- orthorhombic CdMg2HgS3Se (Amm2, orthorhombic): r2SCAN meta-GGA calculated band gap Eg 1.56 eV